{"compound": "α-quartz SiO₂", "system": "Mg_Si–Mg_Si complex, lowest-energy configuration for each charge state", "method": "HSE06", "remark": "it may have changed its form; not checked against measurements", "change in formation energy at -2% biaxial strain in the (001) plane (charge -2, Fermi level at the valence band top) [meV]": 33, "change in formation energy at -1% strain under uniaxial stress along [100] in the most favourable orientation (charge -2, Fermi level at the valence band top) [meV]": -45}
{"compound": "CuAu-type In₀.₅Ga₀.₅As", "system": "V_Ga–S_As complex, chemically ordered alloy, most stable configuration at every charge state", "method": "HSE06", "remark": "it may have changed its form; not checked against measurements", "change in formation energy at -2% biaxial strain in the (001) plane (charge 0) [meV]": -82}
{"compound": "4H-SiC", "system": "Sc_Si–O_C complex, lowest-energy configuration for each charge state", "method": "HSE06", "remark": "a charge isn't stable at this strain; not checked against measurements", "change in formation energy at -2% biaxial strain in the (001) plane (charge 0) [meV]": 545}